Simulation summary

rev-vdW-DF2 predicts that NH3(ads) on Ru(10-15) has a nearest-neighbour N_ads–Ru_surf distance of 2.18 Å and a longest N–H bond in the adsorbed species of 1.03 Å.

rev-vdW-DF2 predicts that atomic nitrogen on the bare RuAl(110) surface (coverage 1.00 per nm²) has a shortest interfacial N-Ru bond, adsorbate N to substrate Ru of 1.86 Å.

r2SCAN+rVV10 predicts that NEt3 adsorbed on bare RuO2(110) (coverage 0.85 per nm², intact) (remark: the slab's magnetism is unchecked; the slab's magnetism is probably much exaggerated) has a shortest interfacial N-Ru bond, adsorbate N to substrate Ru of 2.40 Å, a largest change in C–N bond distance upon adsorption of 0.045 Å and a largest change in C–H bond distance upon adsorption of 0.016 Å.

rev-vdW-DF2 gives CH3CHNCH3 adsorbed on CsCl-type RuSi(110) with Ru/Si termination a nearest-neighbour N_ads–Ru_surf distance of 2.18 Å, a r(C–C) within the adsorbate of 1.50 Å and a longest C–N bond in the adsorbed species of 1.47 Å.